Calculated properties

We ran DFT (LDA) on YNaAsBr in P4/mmm (remark: doubtful) and found that its density of states within about 0.2 eV of the Fermi level is 0.033 states/eV per atom. We ran MACE-MPA-0 (machine-learned potential) on TiZrSi2 in Pmmm and found that its lowest optical phonon at the zone centre (negative if imaginary) is -140.0 cm⁻¹. We ran SevenNet-l3i5 (machine-learned potential) on PbEuS2 in R-3m ((0001) in-plane biaxial strain of -4.5%) and found that its volume is 25.4 Å³/atom. We ran GFN1-xTB (tight binding) on SnSi3C2Ge2 in Pm ((010) in-plane biaxial strain of -0.8%) and found that its density of states within about 0.2 eV of the Fermi level is 0.031 states/eV per atom, its energy relative to the unstrained cell is 1.569 meV/atom and its mean in-plane stress, positive in tension is -1.891 GPa. When a sheet of BiSb3Se6 (+2.25% biaxial strain in its plane) is calculated with HSE06@PBE, the electron affinity is 5.01 eV. When In2Ga4P5As in Cm (-3.6% uniaxial strain along [100]) is calculated with HSE06@PBE, the theoretical band gap is 1.41 eV. We ran DFT (PBEsol) on SnO2 in P42/nmc (remark: doubtful) and found that its hole mass (harmonic mean over directions) is 2.553 m_e. When CdIrLi2 in F-43m is calculated with optB86b-vdW, the volume is 15.5 Å³/atom. We ran PBE+U on Ag2MnSiO5 in P4/nmm and found that its volume is 12.7 Å³/atom. When Pb3In2O6 in I4/mmm is calculated with hybrid DFT (HSE06), the theoretical smallest direct gap is 2.209 eV. When NbTaLiCsO6 in R3m is calculated with PW91, the electron effective mass is 1.03 m_e. When Al2BiLuO6 in P4/mmm is calculated with DFT (LDA), the density is 8.986 g/cm³, the mean distance to the nearest neighbour is 1.973 Å, the lattice constant a is 3.665 Å, the lattice constant c is 7.344 Å and the mean distance from the Lu site to its 12 nearest neighbours is 2.557 Å. We ran PBEsol+D3(BJ) on Bi2AuSb2 in Aea2 and found that its density of states within about 0.2 eV of the Fermi level is 0.421 states/eV per atom. When La2CoO4 in I4/mmm is calculated with DFT (PBE), the density of states within about 0.2 eV of the Fermi level is 0.407 states/eV per atom, the spin polarisation near the Fermi level is -63.11 % and the largest spin moment on one atom is 1.533 μB. In the lab, La2CoO4 (Cmce) shows an ordered moment of 2.9 μB (for Co). We ran PBE+U on FeCuF3 in P21/c and found that its magnetic moment is 0.00 μB/atom. We ran DFT (PBEsol) on NiCoSi2 in Pmn21 ((001)-plane biaxial strain: +2%, cell clamped out of plane) and found that its density of states within about 0.2 eV of the Fermi level is 0.351 states/eV per atom, its energy relative to the unstrained cell is 12.62 meV/atom and its mean in-plane stress, positive in tension is 8.472 GPa.